{"formula": "initially clean Ru(10-10) after adsorption of 13.1 I atoms per nm²", "case": "0.92 nm² surface cell", "xc": "r2SCAN+rVV10", "remark": "a rebuilt layer, which a real surface needn't reach; from a provisional projection; its electronic state is in doubt; r2SCAN+rVV10's magnetism here may be an artefact", "mean ICOHP of the intact back bonds to Ru before the modification (surface Ru bonded to 2 I of the added atoms) [eV]": -1.65, "mean ICOHP of the intact back bonds to Ru after the modification (surface Ru bonded to 2 I of the added atoms) [eV]": -1.54}
{"formula": "bare Cu(111)", "case": "O atom (bonded to C; one of 3 alike) of intact adsorbed tricarbonyl(1,3-cyclohexadiene)ruthenium, coverage 1.14 per nm²", "xc": "r2SCAN+rVV10", "remark": "partly dissociated, with a bond stretched by over 18%; at best metastable, as a reacted form is lower", "bond length O-C [Å]": 1.17, "height above the adsorbate-free surface's top heavy atom [Å]": 2.9}
{"formula": "amorphous InZnO_x (In/Zn = 5/1)", "case": "O atom (of a hydroxyl; neighbours In at 2.19 Å (which has 5 O), In at 2.22 Å (6 O), In at 2.44 Å (6 O); H at 0.984 Å; 0.98 Å from the defect) at interstitial H (charge -1; as a hydroxyl; nearest metals In at 2.5 Å, In at 2.6 Å, In at 2.6 Å, In at 2.8 Å and In at 2.9 Å)", "xc": "DFT (r2SCAN)", "remark": "not checked against measurements; a learned potential made the glass; it may ionize in a larger cell; metals trap two of the electrons, and in HSE06 such forms are almost never as stable as charge +1; without the cell's charged background, about 0.2 eV higher per unit of positive charge; with the core hole its sign may differ", "initial-state O 1s binding-energy shift (relative to its element's mean in the defect-free film) [eV]": 0.57, "initial-state O 1s binding-energy shift (relative to the same atom without the defect) [eV]": -0.03}
{"formula": "a-InGaZnO (In:Ga:Zn = 1:3:6)", "case": "Zn atom (bonded to 3 O; 3.03 Å from the defect) at an O vacancy holding two H (charge +2; as one H on metal and a hydroxyl; the missing O was bonded to 2 Ga and 1 Zn; nearest metals Ga at 1.8 Å, Ga at 1.9 Å, Zn at 2.6 Å, Zn at 3.2 Å and Ga at 3.4 Å)", "xc": "DFT (r2SCAN)", "remark": "such values missed their lab check; a learned potential made the glass", "quadrupole coupling C_Q of ⁶⁷Zn [MHz]": 53.0, "field-gradient asymmetry η": 0.33}
{"formula": "4H-silicon carbide", "case": "antisite Si on the C sublattice adjacent to an interstitial O atom, 4H polytype, charge -1, spin 1/2, on the hexagonal site of C, about Cs symmetry, nucleus: O with 4 Si at 1.82 to 1.90 Å, part of the defect, 1.82 Å from the atom with the most spin", "xc": "hybrid DFT (HSE06)", "remark": "this charge is never the stable one", "principal ¹⁷O hyperfine value (smallest in size) [MHz]": -60.5, "principal ¹⁷O hyperfine value (middle in size) [MHz]": -61.4, "principal ¹⁷O hyperfine value (largest in size) [MHz]": -135, "core-polarization part of the isotropic ¹⁷O hyperfine coupling [MHz]": 20.4}
{"formula": "CuCl(110) surface", "case": "reaction Cu(NMe3)2* + Cl* → Cu vacancy + CuCl(NMe3)2(g) at a top Cu atom (originally bonded to 3 Cl), 1.60 nm² surface cell", "xc": "rev-vdW-DF2//r2SCAN+rVV10", "remark": "not checked against measurements; the whole slab distorted, so it may not be the real surface", "desorption energy of the etch product [eV]": 1.91}
{"formula": "orthorhombic TiSi2 (titanium disilicide)", "sg": "Cmcm", "case": "one added atom of phosphorus, on a Si site, having kicked out the Si atom", "xc": "DFT (PBEsol)", "remark": "not checked against measurements", "formation energy relative to that of P's most stable site (extreme Ti-rich limit, where a native defect costs no energy) [eV]": 5.31, "formation energy relative to that of P's most stable site (extreme Si-rich limit, where a native defect costs no energy) [eV]": 4.04, "formation energy relative to that of P's most stable site (chemical potentials midway between their two extremes) [eV]": 4.67}
{"formula": "gaseous W(CO)5(SMe2)", "case": "name: pentacarbonyl(dimethyl sulfide)tungsten", "xc": "ωB97M-V//ωB97X-D3(BJ)", "remark": "not checked against measurements", "vertical ionization energy [eV]": 7.36, "vertical electron affinity [eV]": 0.14, "adiabatic electron affinity (the anion is in loosely held pieces) [eV]": 0.71, "anion vertical detachment energy (the anion is in loosely held pieces) [eV]": 2.46}
{"formula": "one additional Rh atom in an amorphous borosilicate network with four B atoms per 15 Si atoms", "case": "in charge state +2, EF = (E_VBM + E_CBM)/2, averaged over the most favourable site per cell", "xc": "DFT (r2SCAN)", "remark": "not checked against measurements; the glass is a bond-switching model", "solution energy (against bulk Rh) [eV]": 6.51, "solution energy (against a free Rh atom) [eV]": 1.10}
{"formula": "amorphous In-Zn oxide (In:Zn = 1:1)", "case": "O atom (bonded to 3 In and 1 Zn; to 2 In and 2 Zn without the defect; 2.01 Å from the defect) at an O vacancy with one H 4.1 Å away (charge -1; as H on metal; the missing O was bonded to 2 In and 2 Zn; the metals nearest to the vacant site are Zn at 1.6 Å, In at 1.8 Å, In at 2.5 Å, In at 3.1 Å and Zn at 3.3 Å)", "xc": "DFT (r2SCAN)", "remark": "not checked against measurements; a learned potential made the glass; metals trap two of the electrons, and in HSE06 such forms are almost never as stable as charge +1; without the cell's charged background, about 0.2 eV higher per unit of positive charge; with the core hole its sign may differ", "initial-state O 1s binding-energy shift (relative to its element's mean in the defect-free film) [eV]": 0.07, "initial-state O 1s binding-energy shift (relative to the same atom without the defect) [eV]": -0.19}
{"formula": "clean Pt(111)", "case": "Ru atom (bonded to 4 O) of intact adsorbed RuO4, adsorbed at a surface density of 0.94 × 10¹⁴ per cm²", "xc": "r2SCAN ΔSCF on r2SCAN+rVV10 geometries", "remark": "not checked against measurements; less sure for a transition metal in a compound", "core-level Ru 3d5/2 binding-energy shift (relative to Ru bonded to 4 O in gaseous RuO4, after adding the adsorbate-free surface's work function) [eV]": -7.04, "initial-state part of the Ru 3d5/2 shift (relative to Ru bonded to 4 O in gaseous RuO4, after adding the adsorbate-free surface's work function) [eV]": -2.55, "final-state (screening) part of the Ru 3d5/2 shift (relative to Ru bonded to 4 O in gaseous RuO4, after adding the adsorbate-free surface's work function) [eV]": -4.49}
{"formula": "w-aluminum nitride", "case": "Zr substitutional on Al adjacent to a Zr substitutional on Al, charge +1, spin 1/2, about Cs symmetry, nucleus: Al with 4 N at 1.88 to 1.89 Å, 5.33 Å from the atom with the most spin", "xc": "r2SCAN on HSE06 geometries", "remark": "the isotropic part lacks core polarization", "isotropic ²⁷Al hyperfine coupling a [MHz]": 12.7, "axial ²⁷Al hyperfine coupling b (A∥ = a + 2b) [MHz]": 0.67}
{"formula": "(100)-oriented β-ZrF4 surface", "case": "ligand transfer F* + SiHCl(CH3)2 → H* + SiFCl(CH3)2, which hands H to a top Zr atom (originally bonded to 6 F), 1.54 nm² surface cell", "xc": "transition-state theory on rev-vdW-DF2//r2SCAN+rVV10", "remark": "r2SCAN+rVV10 missed its lab check on barriers; a lower path may exist; the products lie above the transition state", "log10 of the rate of crossing the barrier in s⁻¹ (from the gas at 1 Torr, per free site, 150 °C)": -5.9, "log10 of the rate of crossing the barrier in s⁻¹ (from the gas at 1 Torr, per free site, 250 °C)": -4.9, "log10 of the rate of crossing the barrier in s⁻¹ (from the gas at 1 Torr, per free site, 350 °C)": -4.1, "log10 of the rate constant of crossing the barrier in s⁻¹ (from the adsorbed state, 150 °C)": 1.2, "log10 of the rate constant of crossing the barrier in s⁻¹ (from the adsorbed state, 250 °C)": 3.2, "log10 of the rate constant of crossing the barrier in s⁻¹ (from the adsorbed state, 350 °C)": 4.5}
{"formula": "CHCC* on Hf/N-terminated HfN(100)", "xc": "r2SCAN+rVV10//rev-vdW-DF2", "remark": "the same calculation in rev-vdW-DF2 missed its lab check", "formation energy (against CH4(g) and H2(g)) [eV]": 4.64}
{"formula": "alpha-quartz silicon dioxide", "case": "Hf substitutional on Si adjacent to a Hf substitutional on Si, charge -1, spin 1/2, about C1 symmetry, nucleus: O with 1 Si at 1.59 Å and 1 Hf at 1.95 Å, 1.95 Å from the atom with the most spin", "xc": "r2SCAN on HSE06 geometries", "remark": "in a test radical the isotropic part was over 25% off the all-electron value", "isotropic ¹⁷O hyperfine coupling a [MHz]": -20.1, "axial ¹⁷O hyperfine coupling b (A∥ = a + 2b) [MHz]": -2.15}
{"formula": "a-InGaZnO (In:Ga:Zn = 5:1:6)", "case": "In atom (neighbours O at 2.13, 2.14, 2.16, 2.19, 2.31 and 2.35 Å; nearest metal Zn at 3.00 Å; 5.01 Å from the defect) at an O vacancy holding one H (charge 0; as H on metal; the missing O was bonded to 2 In and 2 Zn; nearest metals In at 1.7 Å, In at 2.1 Å, Zn at 2.5 Å, Zn at 2.7 Å and Zn at 2.9 Å)", "xc": "DFT (r2SCAN)", "remark": "not checked against measurements; a learned potential made the glass; it may ionize in a larger cell; this method's Ga and In couplings were 30 to 70% too small in two measured radicals; the isotropic part lacks core polarization; this form is never the stable one in HSE06", "isotropic ¹¹⁵In hyperfine coupling [MHz]": 49.6, "principal ¹¹⁵In hyperfine value (smallest in size) [MHz]": 48.0, "principal ¹¹⁵In hyperfine value (middle in size) [MHz]": 48.1, "principal ¹¹⁵In hyperfine value (largest in size) [MHz]": 52.7}
{"formula": "reaction Rh(acac)(cod)* → Rh(acac)* + cod* on Rh(111) precovered with 0.6 acac per nm²", "case": "1.57 nm² cell, acac: acetylacetonate, cod: 1,5-cyclooctadiene", "xc": "rev-vdW-DF2", "remark": "this method missed its lab check on clean surfaces' barriers; DFT didn't follow the whole path", "activation barrier from the adsorbed reactant [eV]": 1.85, "energy of the transition state relative to the gas-phase reactant [eV]": -0.80}
{"formula": "a-InGaZnO (In:Ga:Zn = 1:1:4)", "case": "In atom (with a share of the trapped electrons; neighbours O at 2.07, 2.11 and 2.19 Å; nearest metal In at 2.75 Å; 4.09 Å from the defect) at interstitial H (charge -1; as a hydroxyl; nearest metals Zn at 2.5 Å, In at 2.6 Å, Zn at 2.9 Å, In at 2.9 Å and Zn at 3.4 Å)", "xc": "HSE06 ΔSCF on r2SCAN geometries", "remark": "not checked against measurements; a learned potential made the glass; metals trap two of the electrons, and in HSE06 such forms are almost never as stable as charge +1; includes a lasting rearrangement of the glass; without the cell's charged background, about 0.2 eV higher per unit of positive charge", "core-level In 3d binding-energy shift (relative to its element's mean in the defect-free film) [eV]": -0.08}
{"formula": "monoclinic Al7BN8", "sg": "Cm", "case": "Ir substitutional on Al, ordered alloy, Wyckoff position 4b, coordinated by 4 N at an average distance of 1.90 Å", "xc": "DFT (r2SCAN)", "remark": "this charge state isn't settled", "Bader charge of the Ir atom (defect charge 0) [e]": 0.73}
{"formula": "SnS-type Janus monolayer Si2STe having Si–S atoms on the top face and Si–Te atoms on the bottom face", "case": "polar input structure, geometry optimized", "xc": "r2SCAN+rVV10", "remark": "not checked against measurements; another form is lower than the polar one", "shortest Si-S distance (Si with 5 neighbors) [Å]": 2.26, "longest Si-S distance (Si with 5 neighbors) [Å]": 3.63, "shortest Si-Te distance (Si with 5 neighbors) [Å]": 2.63, "longest Si-Te distance (Si with 5 neighbors) [Å]": 3.31}
{"formula": "θ-TaN(0001), with a full layer of NH in the places of the next N", "case": "band of the bend of NH bonded to three Ta (the highest in wavenumber of 3 such; 3 modes per cell), cell area 0.9 nm²", "xc": "DFT (PBEsol)", "remark": "such values missed their lab check in r2SCAN+rVV10; an idealized termination", "harmonic wavenumber (intensity-weighted mean) [cm-1]": 761}
{"formula": "a-InGaZnO (In:Ga:Zn = 2:1:2)", "case": "In atom (bonded to 6 O; 2.62 Å from the defect) at interstitial H (charge -1; as H on metal; nearest metals Zn at 1.6 Å, In at 2.1 Å, In at 2.6 Å, In at 3.0 Å and In at 3.4 Å)", "xc": "HSE06 on r2SCAN geometries", "remark": "such values missed their lab check, which had only other elements; a learned potential made the glass; usually not the lowest form at this charge", "quadrupole coupling C_Q of ¹¹⁵In [MHz]": 246}
{"formula": "N2H4(ads) → NH2NH(ads) + H(ads) on acetylacetonate-covered Ir(111) (3.1 ligands/nm²)", "case": "1.61 nm² cell, acac: acetylacetonate", "xc": "harmonic transition-state theory on RPBE//rev-vdW-DF2", "remark": "the layer rearranges into a higher form than its reference, and a lower one may exist; the layer has a lower arrangement that the search missed; the barrier may be too high, as the path starts above the reactants' lowest state; the search may have missed a lower arrangement of the layer", "log10 of the forward rate constant in s⁻¹ (200 °C)": 4.2, "log10 of the forward rate constant in s⁻¹ (300 °C)": 5.8, "log10 of the forward rate constant in s⁻¹ (400 °C)": 6.9}
{"formula": "amorphous GaZnO_x (Ga/Zn = 5/1)", "case": "Ga atom (bonded to 4 O; 2.64 Å from the defect) at interstitial H (charge -1; as a hydroxyl; nearest metals Ga at 2.4 Å, Ga at 2.6 Å, Zn at 2.7 Å, Ga at 3.0 Å and Ga at 3.2 Å)", "xc": "DFT (r2SCAN)", "remark": "such values missed their lab check; a learned potential made the glass; metals trap two of the electrons; includes a lasting rearrangement of the glass; the sign means little, as η is near 1", "quadrupole coupling C_Q of ⁷¹Ga [MHz]": -11.5, "field-gradient asymmetry η": 0.98}